Relaxed structures from a DFT study of a free-standing 4.71 nm thick (010) film of ZrSi2 (Cmcm); 31 atomic layers, both faces Si-terminated and cut 2.14 Å above the next Zr layer

They can include metastable forms, forms that only their symmetry keeps from distorting, and reference structures, such as a clean host or a free molecule. Many lattices were held, and may come from another functional.

A film (26 Si and 12 Zr atoms), relaxed in PBEsol:
38
Lattice="3.664 0 0 0 3.689 0 0 0 59.6" pbc="T T F"
Si 2.748 0 7.86
Si 0.916 1.844 7.873
Zr 2.748 1.844 10.064
Si 0.916 0 10.647
Si 2.748 0 12.285
Zr 0.916 1.844 13.058
Si 0.916 0 15.167
Si 2.748 1.844 15.175
Zr 2.748 0 17.299
Si 0.916 1.844 18.028
Si 2.748 1.844 19.611
Zr 0.916 0 20.36
Si 2.748 0 22.486
Si 0.916 1.844 22.479
Zr 2.748 1.844 24.607
Si 0.916 0 25.35
Si 2.748 0 26.928
Zr 0.916 1.844 27.676
Si 0.916 0 29.798
Si 2.748 1.844 29.802
Zr 2.748 0 31.924
Si 0.916 1.844 32.672
Si 2.748 1.844 34.25
Zr 0.916 0 34.993
Si 2.748 0 37.121
Si 0.916 1.844 37.114
Zr 2.748 1.844 39.24
Si 0.916 0 39.989
Si 2.748 0 41.572
Zr 0.916 1.844 42.301
Si 0.916 0 44.425
Si 2.748 1.844 44.433
Zr 2.748 0 46.542
Si 0.916 1.844 47.315
Si 2.748 1.844 48.953
Zr 0.916 0 49.536
Si 2.748 0 51.727
Si 0.916 1.844 51.74

A film (26 Si and 12 Zr atoms), relaxed in r2SCAN:
38
Lattice="3.664 0 0 0 3.689 0 0 0 59.6" pbc="T T F"
Si 2.748 0 7.512
Si 0.916 1.844 7.513
Zr 2.748 1.844 9.746
Si 0.916 0 10.405
Si 2.748 0 11.99
Zr 0.916 1.844 12.823
Si 0.916 0 14.957
Si 2.748 1.844 14.965
Zr 2.748 0 17.106
Si 0.916 1.844 17.901
Si 2.748 1.844 19.44
Zr 0.916 0 20.247
Si 2.748 0 22.391
Si 0.916 1.844 22.381
Zr 2.748 1.844 24.525
Si 0.916 0 25.327
Si 2.748 0 26.862
Zr 0.916 1.844 27.664
Si 0.916 0 29.796
Si 2.748 1.844 29.804
Zr 2.748 0 31.936
Si 0.916 1.844 32.738
Si 2.748 1.844 34.273
Zr 0.916 0 35.075
Si 2.748 0 37.219
Si 0.916 1.844 37.209
Zr 2.748 1.844 39.353
Si 0.916 0 40.16
Si 2.748 0 41.699
Zr 0.916 1.844 42.494
Si 0.916 0 44.635
Si 2.748 1.844 44.643
Zr 2.748 0 46.777
Si 0.916 1.844 47.61
Si 2.748 1.844 49.195
Zr 0.916 0 49.854
Si 2.748 0 52.087
Si 0.916 1.844 52.088
